Simulation summary

DFT-r2SCAN gives ZrMgSc (space group P4/nmm) a hyperbolic bandwidth of 0.00 eV and an interband ε2 averaged over 800–2500 nm of 43.
DFT-r2SCAN predicts that AuCuCa4 (space group C2/c) has a hyperbolic bandwidth of 0.00 eV and an interband ε2 averaged over 800–2500 nm of 35.
r²SCAN+rVV10 predicts that BiIn2Mg2 (space group P-1) has a hyperbolic bandwidth of 0.00 eV and an interband ε2 averaged over 800–2500 nm of 58.
DFT-r2SCAN predicts that La2NiAgC (space group P4/mmm) has a hyperbolic bandwidth of 0.00 eV and an interband ε2 averaged over 800–2500 nm of 23.
DFT-r2SCAN gives RuZrSc4 (space group P4/mmm) a hyperbolic bandwidth of 0.00 eV and an interband ε2 averaged over 800–2500 nm of 40.
DFT-r2SCAN predicts that Mn2Si (space group P63/mmc) has a hyperbolic bandwidth of 0.00 eV and an interband ε2 averaged over 800–2500 nm of 28.
DFT-r2SCAN gives CaLaAl2 (space group Amm2) a hyperbolic bandwidth of 0.00 eV and an interband ε2 averaged over 800–2500 nm of 28.
DFT-r2SCAN predicts that CuNiSb2 (space group P-3m1) has a hyperbolic bandwidth of 0.00 eV and an interband ε2 averaged over 800–2500 nm of 43.
DFT-r2SCAN predicts that SnPdNb6 (space group Cmmm) has a hyperbolic bandwidth of 0.00 eV and an interband ε2 averaged over 800–2500 nm of 53.
DFT-r2SCAN gives GaAgLa4 (space group P4/mcc) a hyperbolic bandwidth of 0.00 eV and an interband ε2 averaged over 800–2500 nm of 57.
DFT-r2SCAN predicts that Cu3SiS4 (space group I-42m) has a hyperbolic bandwidth of 0.00 eV and an interband ε2 averaged over 800–2500 nm of 4.6.
DFT-r2SCAN gives Ca3PdGa3Sn2 (space group P-62m) a hyperbolic bandwidth of 0.00 eV and an interband ε2 averaged over 800–2500 nm of 29.
DFT-r2SCAN predicts that Cd2Ca (space group Imma) has a hyperbolic bandwidth of 0.00 eV and an interband ε2 averaged over 800–2500 nm of 32.
DFT-r2SCAN gives GaAg2Ca4 (space group R-3m) a hyperbolic bandwidth of 0.00 eV and an interband ε2 averaged over 800–2500 nm of 42.
r²SCAN+rVV10 gives Bi2SrSb (space group P4/mmm) a hyperbolic bandwidth of 0.00 eV and an interband ε2 averaged over 800–2500 nm of 49.
DFT-r2SCAN predicts that GaRh2Mg (space group P4/mmm) has a hyperbolic bandwidth of 0.00 eV and an interband ε2 averaged over 800–2500 nm of 18.
DFT-r2SCAN predicts that Ga2Au4Sr3 (space group C2/m) has a hyperbolic bandwidth of 0.00 eV and an interband ε2 averaged over 800–2500 nm of 39.
DFT-r2SCAN predicts that InPd3Ca2Ge4 (space group P-4m2) has a hyperbolic bandwidth of 0.00 eV and an interband ε2 averaged over 800–2500 nm of 31.
DFT-r2SCAN predicts that HfScB4 (space group P6/mmm) has a hyperbolic bandwidth of 0.00 eV and an interband ε2 averaged over 800–2500 nm of 9.1.
DFT-r2SCAN gives Ga3ZnAg3 (space group P63/m) a hyperbolic bandwidth of 0.00 eV and an interband ε2 averaged over 800–2500 nm of 83.
DFT-r2SCAN gives Mg2Ag4Sn (space group Immm) a hyperbolic bandwidth of 0.00 eV and an interband ε2 averaged over 800–2500 nm of 41.
DFT-r2SCAN predicts that SnRh3CaSi (space group P-6m2) has a hyperbolic bandwidth of 0.00 eV and an interband ε2 averaged over 800–2500 nm of 30.
DFT-r2SCAN predicts that TiNb2Mn (space group I4/mmm) has a hyperbolic bandwidth of 0.00 eV and an interband ε2 averaged over 800–2500 nm of 47.
DFT-r2SCAN predicts that Sc3Rh2Al (space group P4/mmm) has a hyperbolic bandwidth of 0.00 eV and an interband ε2 averaged over 800–2500 nm of 28.
DFT-r2SCAN gives UNiSb2 (space group P4/nmm) a hyperbolic bandwidth of 0.00 eV and an interband ε2 averaged over 800–2500 nm of 40.
DFT-r2SCAN gives Sc4NiIrCu2 (space group R-3m) a hyperbolic bandwidth of 0.00 eV and an interband ε2 averaged over 800–2500 nm of 24.
DFT-r2SCAN predicts that CuIrZr4 (space group Cmmm) has a hyperbolic bandwidth of 0.00 eV and an interband ε2 averaged over 800–2500 nm of 52.
DFT-r2SCAN gives AlZn6CuSr2 (space group R-3m) a hyperbolic bandwidth of 0.00 eV and an interband ε2 averaged over 800–2500 nm of 47.
DFT-r2SCAN gives Au3AgLa4 (space group Pmm2) a hyperbolic bandwidth of 0.00 eV and an interband ε2 averaged over 800–2500 nm of 38.
DFT-r2SCAN gives MgCu6Al6 (space group Immm) a hyperbolic bandwidth of 0.00 eV and an interband ε2 averaged over 800–2500 nm of 57.
DFT-r2SCAN predicts that Al6GaZn5 (space group C2/m) has a hyperbolic bandwidth of 0.00 eV and an interband ε2 averaged over 800–2500 nm of 38.
DFT-r2SCAN gives AlIn3Au4Sr2 (space group P-4m2) a hyperbolic bandwidth of 0.00 eV and an interband ε2 averaged over 800–2500 nm of 38.